Simulation summary

B2 ZrRu (space group Pm-3m), +3% biaxial strain in the (001) plane; r²SCAN; density of states within about 0.2 eV of the Fermi level: 0.278 states/eV per atom; Drude plasma energy (mean over directions): 4.439 eV; Drude plasma energy (in the basal plane): 4.352 eV; Drude plasma energy (along c): 4.607 eV; resistivity times mean free path, ρλ (mean over directions): 19.25 10⁻¹⁶ Ω m²; resistivity times mean free path, ρλ (in the basal plane): 19.85 10⁻¹⁶ Ω m²
B4 magnesium monoxide, on the lattice of ZnO; LDA; calculated band gap: 3.85 eV; vs experiment: unstrained MgO (rock-salt, Fm-3m): band gap = 7.8 eV (approximate)
trigonal BaAlGeH (space group P3m1), +2% biaxial strain in the (0001) plane; PBEsol; hole mass (harmonic mean over directions): 0.524 m_e; shear modulus (Hill average): 37.92 GPa; Young's modulus (Hill average): 88.40 GPa; elastic constant C11: 114.6 GPa; elastic constant C12: 21.12 GPa
antifluorite disodium selenide (space group Fm-3m); PET-OMAD-S (machine-learned potential); mean lattice thermal conductivity at 300 K: 3.447 W/(m K); mean lattice thermal conductivity at 300 K with a single isotope of each element: 3.478 W/(m K)